DFT results

cobalt zinc germanide (Co3Zn2Ge2) (R-3m), Rh_Co (11-fold site), on 1 of 12 sublattice sites; DFT (LDA); density of states within about 0.4 eV of the Fermi level: 0.686 states/eV per atom
barium iridium boride (BaIr2B2) (I4/mmm), V_Ba (q = 0), 25 atoms per supercell, pure elements as reference; r2SCAN+rVV10 (remark: doubtful: it includes the strain energy of another functional's geometry); formation energy: 3.3 eV